Calculated properties

r2SCAN gives Cs<sub>2</sub>EuF<sub>5</sub> (space group No. 12) a magnetic polarization J of 0.40 T. r2SCAN+U+rVV10 predicts that K<sub>6</sub>Co<sub>3</sub>Br<sub>14</sub> (space group No. 143) has a magnetic polarization J of 0.018 T and a spin polarization at the Fermi level of 40 %.